Q: What does DFT (PBEsol) give for In12Mn (space group Im-3)?
A: The lowest optical phonon at the zone centre (negative if imaginary) is 45.19 cm⁻¹.

Q: What does Stillinger-Weber (force field) give for ordered CdS0.2Se0.6Te0.2 (space group R3m) (+2.4% strain along the [11-20] axis, no transverse cell relaxation)?
A: The lowest optical phonon at the zone centre (negative if imaginary) is 37.74 cm⁻¹.

Q: What does DFT (PBEsol) give for AlAs3In6P4 (space group R3m)?
A: The lowest optical phonon at the zone centre (negative if imaginary) is 27.60 cm⁻¹.

Q: What does DFT (r2SCAN) give for TiZn2Si (space group P4/mmm)?
A: The lowest optical phonon at the zone centre (negative if imaginary) is 155.5 cm⁻¹.